DFT results

r2SCAN+U gives Cu3VO5 (space group P21/m) a density of 4.27 g/cm³ and an energy above competing phases of 63 meV/atom. r2SCAN+rVV10 predicts that CaPbMgSnTe4 (space group Pmmm) has a density of 5.98 g/cm³, an energy above competing phases of 53 meV/atom, a cohesive energy of 3.46 eV/atom and a states at Fermi level of 0.01 per eV per atom. r2SCAN+U gives Ti2GeO3 (space group C2/m) a density of 4.53 g/cm³, an energy above competing phases of 91 meV/atom and a states at Fermi level of 0.07 per eV per atom. r2SCAN+rVV10 predicts that CrP2N5 (space group P4/nmm) has a density of 3.33 g/cm³, an energy above competing phases of 203 meV/atom and a cohesive energy of 4.70 eV/atom. r²SCAN predicts that Y2Si5 (space group Cmcm) (without spin polarization) has a density of 3.67 g/cm³, a cohesive energy of 4.85 eV/atom and a states at Fermi level of 0.308 per eV per atom. r²SCAN predicts that SrTaCu2As3 (space group R3m) has a density of 7.51 g/cm³, an energy above competing phases of 192 meV/atom, a cohesive energy of 4.18 eV/atom and a states at Fermi level of 0.62 per eV per atom. r²SCAN gives CoNiPt2 (space group P4/mmm) a density of 15.95 g/cm³, an energy above competing phases of 6 meV/atom, a cohesive energy of 5.32 eV/atom and a states at Fermi level of 0.99 per eV per atom. r²SCAN gives CrFeGe (space group Pnma) a density of 7.22 g/cm³, an energy above competing phases of 44 meV/atom, a cohesive energy of 4.01 eV/atom and a states at Fermi level of 0.36 per eV per atom. r2SCAN+rVV10 predicts that ScSiBi4 (space group P21/m) has a density of 9.12 g/cm³, an energy above competing phases of 176 meV/atom, a cohesive energy of 3.32 eV/atom and a states at Fermi level of 0.43 per eV per atom. r²SCAN gives NiCrVO5 (space group C2/c) a density of 4.33 g/cm³, an energy above competing phases of 45 meV/atom and a cohesive energy of 5.53 eV/atom. r²SCAN predicts that Ga2AlB3 (space group P-3) has a density of 4.27 g/cm³, an energy above competing phases of 105 meV/atom, a cohesive energy of 4.57 eV/atom and a states at Fermi level of 0.22 per eV per atom. r²SCAN predicts that BaRh2SiS6 (space group P-1) has a density of 4.19 g/cm³, an energy above competing phases of 53 meV/atom and a cohesive energy of 4.58 eV/atom.